We ran DFT (LDA) on GaNiFe₂N (P4/mmm) (remark: doubtful: it includes the strain energy of another functional's geometry) and found that its mixing enthalpy with respect to Pm-3m Fe₃GaN and Pm-3m Ni₃GaN is 63.49 meV atom⁻¹.